Calculated properties

DFT (r2SCAN) predicts that ordered Ge0.5Si0.5 (space group C2/m, No. 12) has an E_form of 0.1 eV/atom.